DFT results

GeN₂Zn (space group R3m), (11-20) face, 4.8-Å-thick slab by GGA-PBE -> computed smallest valence-to-conduction band gap at the same k-point 0.850 eV; vs measured: GeN2Zn (Pna21): band gap = 3.4 eV (vapor-liquid-solid grown, photoluminescence)
La2AlGaO6 (space group C2/m) by GGA-PBE (remark: doubtful) -> harmonic mean of the directional hole effective masses 1.528 m₀
K₃NaO₆Se₂ (space group P-3) by r2SCAN+D3(BJ) -> atomic volume 17 Å3/atom
CoNiSi₂Ti (space group I-4m2), (100) face, 5.4-Å-thick slab by LDA -> DOS near EF (about ±0.2 eV) 1.167 states/eV per atom
Zr3Se4S2, sheet by GGA-PBE -> electron affinity χ 5.3 eV
Al₄F₃N₃ (space group C2), (100) face, 8.1-Å-thick slab by GGA-PBEsol -> ionization potential 4.8 eV
S₄SeSn₂Te₃Ti₂, free-standing 2D crystal by MACE-MPA-0 (machine-learned potential) -> ΔE_mix vs. isostructural 2D TiSnS₂Se₂ and 2D TiSnS₂Te₂ -0.794 meV atom⁻¹
As₄Mo₃Nb (space group Pm), (001) biaxial strain ε∥ = -1%, ordered-cell indexing by GGA-PBEsol -> unit-cell edge length a 5.927 angstrom, unit cell dimension b 3.344 angstrom, cell parameter along the c axis 6.494 angstrom
InGa3Sb4 (space group P-43m) by LDA -> energy relative to the composition-weighted average of InSb and GaSb in their F-43m forms 13.30 meV atom⁻¹
GaInSe₂ (space group R3m), free-standing 2D crystal, number of layers: 3 by PBE+D3(BJ) -> mean nearest-neighbour distance 2.574 angstrom, vertical height h between the lowest and highest atoms 21.35 angstrom, mean interlayer d-spacing 8.118 angstrom
Al₂CaPbSi (space group P3m1) by GGA-PBE -> lowest optical-branch frequency at the BZ center (negative for an imaginary mode) 62.40 cm⁻¹
HfMoN2 (space group P-6m2), (11-20) surface, 7.2 Å film by r²SCAN -> E_vac − EF 3.1 eV